Computed values

At the WC level, CuSnTe2 [R-3m] (remark: doubtful: it includes the strain energy of another functional's geometry) shows an E_f of -0.11 eV per atom.

At the LAK level, SrBO3 [P1] (remark: doubtful: it includes the strain energy of another functional's geometry) shows an E_f of -2.64 eV per atom.

According to PBEsol, Cu2MgY [Fm-3m] has an E_f of -0.18 eV per atom.

According to PBEsol, InNbSn [Cmcm] has an E_f of -0.04 eV per atom.

At the HSE06 level, InOTi3 [Cmmm] (remark: doubtful: it includes the strain energy of another functional's geometry) shows an E_f of -1.15 eV per atom.

At the r2SCAN level, ScTeY [P4/nmm] shows an E_f of -1.03 eV per atom.

According to optB88-vdW, TiPtS4 [P-3m1] has an E_f of -1.05 eV per atom.

According to LDA, ClCuS2 [C2221] has an E_f of -0.47 eV per atom.

At the r2SCAN level, YMoSn [P4/nmm] shows an E_f of -0.29 eV per atom.

At the PBEsol level, BaSr2Sb2 [P-3m1] shows an E_f of -1.04 eV per atom.

According to HSE06, ordered Ta0.5Nb0.5Pd2 [Pmmm] (remark: doubtful: it includes the strain energy of another functional's geometry) has an E_f of -0.56 eV per atom.

At the MACE-MPA-0+D3(BJ) (machine-learned potential) level, La2O5Te2Zr2 [I4/mmm] (remark: doubtful: it relaxed to a cell whose proportions differ from the given one's by over 8%) shows an E_f of -2.97 eV per atom.